Task: estimate the r²SCAN+rVV10 result for the (001) surface plane of RhSe₂Cl₇ (P2₁/c, #14).
Answer: E_surf 0.2 J m-2

Task: estimate the r²SCAN+rVV10 result for the (0001) surface plane of Zr₅CuSb₃ (P6₃/mcm, #193).
Answer: E_surf 1.7 J m-2

Task: estimate the r²SCAN result for the (011̄2) surface plane of Ag₈Ga₇TiO₁₆ (R3̄m, #166).
Answer: E_surf 0.8 J m-2

Q: What does r²SCAN+rVV10 give for the (102) surface plane of AgZn₂InS₄ (I4̄2m, #121)?
A: The E_surf is 0.6 J m-2.

Task: estimate the r²SCAN result for the (213) surface plane of ZrGaAl₂ (I4/mmm, #139).
Answer: E_surf 1.6 J m-2

Task: estimate the r²SCAN+rVV10 result for the (211) surface plane of Cu₂BeSnTe₄ (I4̄, #82) (remark: may be polar).
Answer: E_surf 0.6 J m-2

Q: What does r²SCAN+rVV10 give for the (001) surface plane of triclinic BiTaO₄?
A: The E_surf is 0.9 J m-2.

Measurements on Sn (I41/amd) find a mean surface energy of 0.685 J/m² (at the melting point).
Task: estimate the r²SCAN+rVV10 result for the (210) surface plane of alpha-Sn.
Answer: E_surf 0.8 J m-2

Q: What does r²SCAN give for the (112̄4) surface plane of CaSmGa (P6₃/mmc, #194)?
A: The E_surf is 0.9 J m-2.

Q: What does r²SCAN give for the (100) surface of Li3NbO4 (I-43m)?
A: The E_surf is 0.7 J m-2.

Q: What does r²SCAN+rVV10 give for the (100) surface plane of BaSrGdNbO₆ (P2₁, #4)?
A: The E_surf is 1.3 J m-2.

Q: What does r²SCAN+rVV10 give for the (210) surface plane of CNSF₅ (Pnma, #62) (differently terminated)?
A: The E_surf is 0.1 J m-2.

Task: estimate the r²SCAN+rVV10 result for the (001) surface plane of anti-Ruddlesden–Popper Ca₄Bi₂O.
Answer: E_surf 0.5 J m-2

Q: What does r²SCAN give for the (100) surface plane of YTh₃N (Pm3̄m, #221)?
A: The E_surf is 1.1 J m-2.

Q: What does r²SCAN give for the (101) surface plane of SrNi₄Zn₈ (I4/mmm, #139) (spin-unpolarized)?
A: The E_surf is 1.2 J m-2.

Task: estimate the r²SCAN result for the (001) surface plane of Zr₆Sb₂N (C2/m, #12).
Answer: E_surf 1.7 J m-2

Q: What does r²SCAN give for the (101̄3) surface plane of NbAl₂ (P6₃/mmc, #194)?
A: The E_surf is 1.6 J m-2.

Task: estimate the r²SCAN+rVV10 result for the (112) surface of MgGa2SnN4 (I-42m) (remark: may be polar).
Answer: E_surf 2.2 J m-2

Task: estimate the r²SCAN+rVV10 result for the (110) surface plane of La₂Sn₂O₇ (P2₁/m, #11).
Answer: E_surf 0.8 J m-2

Q: What does r²SCAN+rVV10 give for the (107) surface plane of Cr₂Rh₃ (I4/mmm, #139)?
A: The E_surf is 2.6 J m-2.

Task: estimate the r²SCAN+U result for the (10-12) surface of BaSrFe4O8 (P-31m).
Answer: E_surf 1.1 J m-2

Q: What does r²SCAN give for the (100) surface of Na4Sn3S8 (C2/c)?
A: The E_surf is 0.3 J m-2.

Q: What does r²SCAN+rVV10 give for the (100) surface plane of CuInSnSe₄ (I4̄, #82)?
A: The E_surf is 0.5 J m-2.

Task: estimate the r²SCAN+rVV10 result for the (103) surface plane of Ag₂BiCuSe₄ (I4̄2m, #121) (remark: perhaps lowered by a distortion).
Answer: E_surf 0.4 J m-2

Task: estimate the r²SCAN+rVV10 result for the (101̄7) surface plane of MgZnTi₂O₆ (R3, #146).
Answer: E_surf 1.3 J m-2

Task: estimate the r²SCAN result for the (010) surface plane of wolframite-type InVO₄.
Answer: E_surf 0.7 J m-2

Q: What does r²SCAN give for the (111) surface plane of Mn₂Pd₇Au₃ (Fmmm, #69)?
A: The E_surf is 1.5 J m-2.

Q: What does r²SCAN give for the (001) surface plane of SrAl₄O₇ (C2/c, #15)?
A: The E_surf is 1.5 J m-2.

Q: What does r²SCAN give for the (112̄1) surface plane of ZrRuSi (P6̄2m, #189)?
A: The E_surf is 2.1 J m-2.

Q: What does r²SCAN give for the (021) surface plane of Na₂ZrO₃ (C2/m, #12)?
A: The E_surf is 1.0 J m-2.

Q: What does r²SCAN give for the (110) surface plane of VCr (Pm3̄m, #221) (spin-unpolarized)?
A: The E_surf is 3.2 J m-2.

Q: What does r²SCAN give for the (102) surface plane of ordered Hf₁.₅Zr₀.₅N (Pm, #6)?
A: The E_surf is 2.0 J m-2.